Computed values

[HSE06] one N atom replacing one O atom in a-InGaZnO4 at a reduced density of 5.24 g/cm³, 4-fold O site, pre-defect distances 1.99/2.00 Å to Zn and 2.05/2.16 Å to In (remark: a learned potential made the glass; not checked against measurements, and a related check on crystals missed; one site in one model): reaction energy of filling the O vacancy (negative if favourable) (from ½N2, charge 0 when empty and -1 when filled, Fermi level at the conduction band minimum) = 0.57 eV, reaction energy of filling the O vacancy (negative if favourable) (from ½N2, charge +2 when empty and -1 when filled, Fermi level at the conduction band minimum) = 0.12 eV